{"compound": "bare Ir(111)", "system": "etch step Cl2(g) → Cl (on 1 Ir) + Cl (on 3 Ir) (Cl2 breaking its Cl-Cl bond), 1.02 nm² cell", "method": "r2SCAN+rVV10", "remark": "not checked against measurements", "energy of reaction, separated reactants to product [eV]": -3.67}
{"compound": "α-Al2O3(0001) slab with a fluorinated surface holding 15.3 F per nm²", "system": "ligand transfer F* + AlCl3 → Cl* + AlFCl2, which hands Cl to a top Al atom (originally bonded to 3 O and 3 F), lateral cell area of 1.37 nm²", "method": "RPBE//r2SCAN+rVV10", "remark": "not checked against measurements; a surface atom is also pulled from its site; the product has a lower form", "energy of the separated products relative to the separated reactants [eV]": 1.75, "E_des of the gaseous product [eV]": 0.69}
{"compound": "surface reaction SiH3N(C(CH3)(NCH3))(CH3)(ads) → SiH2N(C(CH3)(NCH3))(CH3)(ads) + H(ads) on NiSi(111) (Ni/Si termination)", "method": "rev-vdW-DF2", "remark": "not checked against measurements", "energy of reaction with all species adsorbed separately [eV]": -0.77}
{"compound": "amorphous SiO2 film surface with an areal OH density of 4.1/nm²", "system": "reaction [C2H3O2]* + MoO2Br2 → Br* + [C2H3O2]MoO2Br at a full inhibitor layer of acetic acid (bound by AcOH + OH* → C2H3O2* + H2O; 3.4 per nm²), lateral cell area: 1.45 nm²", "method": "optB88-vdW//r2SCAN+rVV10", "remark": "not checked against measurements; one patch of a glass that a learned potential made; the by-product is still bonded; the slab has a lower form", "energy of the intermediate complex still containing the by-product with respect to the isolated reactants [eV]": 0.50}
{"compound": "clean TiSi2(001) with the C54 structure", "system": "reaction Si(nPr)(OMe)3 → C6H15O3Si* + H* (by C-H scission; Si(nPr)(OMe)3 = trimethoxy(propyl)silane), lateral cell area: 1.57 nm²", "method": "r2SCAN+rVV10", "remark": "not checked against measurements; the slab has a lower form", "energy of the adsorbed products relative to the separated reactants [eV]": -1.07}
{"compound": "amorphous Ta2O5 film surface with an areal OH density of 4.7/nm²", "system": "reaction Ru(tmm)(CO)3 → Ru(tmm)(CO)2* + CO (Ru(tmm)(CO)3 = tricarbonyl(trimethylenemethane)ruthenium) at a full inhibitor layer of acetic acid (bound by AcOH + OH* → C2H3O2* + H2O; 3.9 per nm²), lateral cell area: 1.27 nm²", "method": "optB88-vdW//r2SCAN+rVV10", "remark": "not checked against measurements; one patch of a glass that a learned potential made; the reference layer relaxed to a lower form; the slab has a lower form", "energy of the adsorbed products relative to the separated reactants [eV]": 0.21}
{"compound": "amorphous WO3 surface bearing 4.1 OH groups per square nanometer, a model of the native oxide on W metal", "system": "reaction MoCl5 → MoCl4* + Cl* at a full inhibitor layer of bis(dimethylamino)dimethylsilane (bound by SiMe2(NMe2)2 + 2 H* → SiC4H13N* + C2H7N; 2.0 per nm²), lateral cell area: 1.46 nm²", "method": "optB88-vdW//r2SCAN+rVV10", "remark": "not checked against measurements; a product has no bond to the surface, and might desorb; one patch of a glass that a learned potential made; other bonds change too; the reference layer relaxed to a lower form", "energy of the adsorbed products relative to the separated reactants [eV]": -1.19}
{"compound": "decomposition of adsorbed Mo(C6H6)2 to adsorbed Mo(C6H6) and adsorbed C6H6 on the Mo(321) surface", "method": "optB88-vdW//rev-vdW-DF2", "remark": "this method puts whole depositions too far uphill", "energy of reaction with all species adsorbed separately [eV]": -1.16}
{"compound": "clean Cu(111)", "system": "reaction Ru(EtCp)2 → C14H17Ru* + H* (by C-H scission; Ru(EtCp)2 = bis(ethylcyclopentadienyl)ruthenium) at a full inhibitor layer of iodoethane (bound by EtI → C2H5* + I*; 2.7 per nm²), less one molecule per cell,, lateral cell area: 1.48 nm²", "method": "rev-vdW-DF2//r2SCAN+rVV10", "remark": "not checked against measurements", "energy of the adsorbed products relative to the separated reactants [eV]": -0.51}
{"compound": "reaction Pt(Cp)* → Pt* + (Cp)* on Si-terminated PtSi(011) (axes b < a < c)", "method": "r2SCAN+rVV10//rev-vdW-DF2", "remark": "this method puts whole depositions too far uphill", "energy of reaction with all species adsorbed separately [eV]": 0.45}
{"compound": "the reaction SiH2I* → SiHI* + H* on Si-terminated Mo3Si(110)", "method": "optB88-vdW//rev-vdW-DF2", "remark": "not checked against measurements", "energy of reaction with all species adsorbed separately [eV]": 0.11}
{"compound": "the reaction CH3C(C)CH2* → CH3C(C)CH* + H* on Al-terminated γ-TiAl(110)", "method": "rev-vdW-DF2", "remark": "not checked against measurements", "energy of reaction with all species adsorbed separately [eV]": -0.42}
{"compound": "the reaction MoO2I* → MoO2* + I* on Si-terminated hexagonal MoSi2(10-11)", "method": "optB88-vdW//rev-vdW-DF2", "remark": "this method puts whole depositions too far uphill; the surface itself rearranges", "energy of reaction with all species adsorbed separately [eV]": -0.15}
{"compound": "amorphous-phase Hf2Si2O5N2", "system": "reaction Si-N + HF → Si-F + H-N of one molecule with one Si-N bond, at one 1.68 Å bond picked as typical, with the attacked Si bonded to 3 O and 1 N, and the leaving N to 2 Si and 1 Hf at angles of 117° and 121° to the bond", "method": "PBE0-D3(BJ) on r2SCAN+rVV10 geometries", "remark": "the same calculation in r2SCAN+rVV10 missed its lab check on reaction energies; a learned potential made the glass; other bonds change too; the search is unsure in glasses with a metal; the molecule splits at another bond first", "ΔrE relative to the infinitely separated molecule and glass, negative if exoergic [eV]": -0.54}
{"compound": "bare TiN(100)", "system": "reaction MoCl5 → MoCl4* + Cl* at a full inhibitor layer of butylamine (bound by BuNH2 → C4H10N* + ½ H2; 5.6 per nm²), 1.78 nm² cell", "method": "rev-vdW-DF2//r2SCAN+rVV10", "remark": "not checked against measurements; a product has no bond to the surface, and might desorb", "energy of the adsorbed products relative to the separated reactants [eV]": -1.39}
{"compound": "scission of SiH2I2* into SiH2I* and I* on Si-terminated MnP-type RhSi(011) (cell axes ordered b < a < c)", "method": "optB88-vdW//rev-vdW-DF2", "remark": "not checked against measurements", "energy of reaction with all species adsorbed separately [eV]": -1.50}
{"compound": "bare Co(0001)", "system": "reaction [C5H14NSi]* + HfCl4 → Cl* + [C5H14NSi]HfCl3* at a full inhibitor layer of (dimethylamino)trimethylsilane (bound by SiMe3(NMe2) → SiC5H14N* + ½ H2; 2.0 per nm²), 1.47 nm² cell", "method": "rev-vdW-DF2//r2SCAN+rVV10", "remark": "not checked against measurements", "energy of the adsorbed products relative to the separated reactants [eV]": -1.82}
{"compound": "amorphous organosilicate dielectric (SiCOH) averaging 0.67 methyl groups per silicon atom (simulated as Si27C18O45H54)", "system": "reaction Si-O + HBr → Si-Br + H-O of one molecule with one Si-O bond, for one representative 1.62 Å Si–O bond, attacked Si coordinated by 3 O and 1 C, leaving O by 2 Si, Si–O–Si angle 150°", "method": "r2SCAN+rVV10", "remark": "this method missed its lab check on reaction energies; the glass is a bond-switching model", "ΔrE relative to the infinitely separated molecule and glass, negative if exoergic [eV]": 0.60}
{"compound": "decomposition of surface-bound ZnCl2 to surface-bound ZnCl and chlorine adatom on Rh(111)", "method": "r2SCAN+rVV10//rev-vdW-DF2", "remark": "this method puts whole depositions too far uphill; the slab's lower magnetic state isn't used", "energy of reaction with all species adsorbed separately [eV]": -0.31}
{"compound": "reaction CCHCHCHO* + O* → CCHCHCO* + OH* on the Ru(10-11) surface", "method": "optB88-vdW//rev-vdW-DF2", "remark": "not checked against measurements", "energy of reaction with all species adsorbed separately [eV]": 0.20}
{"compound": "Cu2O(100) with 5.6×10¹⁴ cm⁻² bridging OH (copper native oxide model)", "system": "reaction O-H* + HfCp2Cl2 → O-Hf(C5H5)2Cl* + HCl (HfCp2Cl2 = dichlorobis(cyclopentadienyl)hafnium), lateral cell area: 1.43 nm²", "method": "rev-vdW-DF2//r2SCAN+rVV10", "remark": "not checked against measurements", "energy of the adsorbed products relative to the separated reactants [eV]": -0.42, "reaction energy to the fully separated products, referenced to the separated reactants [eV]": -0.16, "ΔEr for non-interacting reactants going to non-interacting products, with the surface annealed [eV]": -0.34, "by-product desorption energy [eV]": 0.25}
{"compound": "NiI_ads → Ni_ads + I_ads on the (111) surface of nickel", "method": "optB88-vdW//rev-vdW-DF2", "remark": "this method puts whole depositions too far uphill", "energy of reaction with all species adsorbed separately [eV]": 0.05}
{"compound": "the reaction Ta(CH3O)2* → Ta(CH3O)* + CH3O* on Si-terminated TaSi2(10-12)", "method": "r2SCAN+rVV10//rev-vdW-DF2", "remark": "this method puts whole depositions too far uphill", "energy of reaction with all species adsorbed separately [eV]": -0.22}
{"compound": "FSG dielectric (SiOF) with [F] = 7 at.% (Si36F8O68)", "system": "reaction Si-F + H2 → Si-H + HF of one molecule with one Si-F bond, arithmetic mean across 3 typical bonds", "method": "r2SCAN+rVV10", "remark": "this method missed its lab check on reaction energies; the glass is a bond-switching model", "energy change on reaction (starting from the free gas and the empty glass, by-product lost to the gas phase, negative if energetically favoured) [eV]": 1.49}
{"compound": "reaction Ta(CH3)3Cl* + AlH(CH3)2Cl* → TaH(CH3)3Cl* + Al(CH3)2Cl* on the Al-terminated Al3Ta(110) surface", "method": "rev-vdW-DF2", "remark": "this method puts whole depositions too far uphill", "energy of reaction with all species adsorbed separately [eV]": -0.14}
{"compound": "amorphous-phase MgAl2O4", "system": "reaction Mg-O + H2O → Mg-OH + H-O of one molecule with one Mg-O bond, lowest value found among bonds of this type", "method": "r2SCAN+rVV10", "remark": "this method missed its lab check on reaction energies; a learned potential made the glass; the search is unsure in glasses with a metal; includes a lasting rearrangement of the glass", "ΔrE relative to the infinitely separated molecule and glass, negative if exoergic [eV]": -1.00}
{"compound": "OH-terminated a-InGaZnO4, 6.9 OH/nm²", "system": "etch step *Zn + *OH + HCl(g) → *Zn-Cl + H2O(g) (HCl turning OH into H2O, with its Cl going to Zn), lateral cell area of 1.16 nm²", "method": "HSE06-D3(BJ)//r2SCAN+rVV10", "remark": "not checked against measurements; one patch of a glass that a learned potential made; the surface is metastable, as it has a lower form", "minimum ΔE_rxn over the sites sampled (separated reactants → separated products) [eV]": -0.92}
{"compound": "amorphous Si3N4 film surface with NH2 and NH site densities of 4.3 and 4.3 nm⁻², respectively", "system": "reaction N-H* + Mo(NtBu)2(NMe2)2 → N-Mo(NtBu)2(NMe2)* + HNMe2 (Mo(NtBu)2(NMe2)2 = bis(tert-butylimido)bis(dimethylamido)molybdenum) at a full inhibitor layer of acetylacetone (enol) (bound by Hacac + NH2* → C5H7O2* + NH3; 3.4 per nm²), less one molecule per cell,, lateral cell area: 1.16 nm²", "method": "rev-vdW-DF2//r2SCAN+rVV10", "remark": "not checked against measurements; its edge-sharing tetrahedra may be unusually reactive; one patch of a glass that a learned potential made; the slab has a lower form", "energy of the adsorbed products relative to the separated reactants [eV]": 2.17, "reaction energy to the fully separated products, referenced to the separated reactants [eV]": 1.63}
{"compound": "NiAl(110) (clean surface)", "system": "reaction [C6H6N]* + HfCl4 → Cl* + [C6H6N]HfCl3 at a full inhibitor layer of aniline (bound by aniline → C6H6N* + ½ H2; 4.3 per nm²), lateral cell area: 0.92 nm²", "method": "r2SCAN+rVV10", "remark": "not checked against measurements", "reaction energy to the fully separated products, referenced to the separated reactants [eV]": 0.62}
{"compound": "reaction SiCH3* + H* → CH4* + Si* on Si-terminated ZrSi2(021) (axes c < a < b)", "method": "RPBE//rev-vdW-DF2", "remark": "not checked against measurements", "energy of reaction with all species adsorbed separately [eV]": 0.42}
{"compound": "dissociation of Ru(cyclo[CH2CHCHCHCHCH])(CO)3* into Ru(CO)3* and cyclo[CH2CHCHCHCHCH]* on the Al-terminated RuAl(100) surface", "method": "rev-vdW-DF2", "remark": "this method puts whole depositions too far uphill", "energy of reaction with all species adsorbed separately [eV]": -1.98}
{"compound": "*Al(CH3)Br → *Al(CH3) + *Br on Al3Ti(110) (Al-terminated)", "method": "r2SCAN+rVV10//rev-vdW-DF2", "remark": "this method puts whole depositions too far uphill", "energy of reaction with all species adsorbed separately [eV]": 0.19}